When Ta2MoW3 (space group Cmmm) is calculated with DFT (PBEsol), the lowest zone-center optical phonon frequency (negative if imaginary) is 62.40 1/cm, the electron-phonon coupling parameter is 0.233 and the electron MFP at room temperature is 18.72 nm.
When Y2CoGa3 (space group Cm) is calculated with N12, the electronic density of states near the Fermi level (within about 0.2 eV) is 0.726 states/eV per atom.
When TiVSn2O8 (space group Immm, No. 71) is calculated with r²SCAN+rVV10, the magnetic moment per atom is 0.08 μB per atom.
We ran HSE06 hybrid DFT on NbZr2C (space group Cmcm, No. 63) (+2% equibiaxial strain in (010)) and found that its mean atomic volume is 17.0 Å³ per atom.
We ran HSE06 hybrid DFT on rhombohedral LaFeO3 (+2.4% equibiaxial strain in (0001)) and found that its max. atomic spin moment ms is 4.203 μB. Experiment gives unstrained LaFeO3 (Pnma) an ordered moment of 4.6 μB (for Fe).
We ran r2SCAN meta-GGA on Ga4Al2BAs7 (space group R3m, No. 160) (remark: doubtful: the gap is so narrow that the bands may be inverted) and found that its electron effective mass m* is 0.10 m_e.
We ran r2SCAN meta-GGA on MnAl (space group Pm-3m, No. 221) (-0.8% equibiaxial strain in (110)) and found that its mean atomic volume is 13.8 Å³ per atom.
We ran HSE06 hybrid DFT on SrCaAl2Si2O8F2 (space group C2) and found that its theoretical band gap is 7.16 eV.
When Hg2GeSiSb4 (space group I-4, No. 82) is calculated with r2SCAN meta-GGA, the enthalpy of formation is 0.09 eV per atom.
When Hg2Zn3SeTe4 (space group R3m) is calculated with PET-OMAD-S+D3(BJ) (machine-learned potential), the elastic constant C44 is 14.13 GPa, the Poisson's ratio (Voigt–Reuss–Hill average) is 0.356, the longitudinal acoustic velocity (polycrystalline average) is 3.266 km s⁻¹, the transverse sound velocity vt of the polycrystalline aggregate is 1.545 km s⁻¹ and the Debye characteristic temperature from elastic data is 169.7 K.
We ran vdW-DF-cx on IrB (space group Cmcm, No. 63) and found that its electronic density of states near the Fermi level (within about 0.2 eV) is 0.200 states/eV per atom and its average vF is 5.897 10⁵ m/s.
We ran r2SCAN meta-GGA on Cd3S2Se (space group Cmc21, No. 36) and found that its enthalpy of formation is -0.80 eV per atom.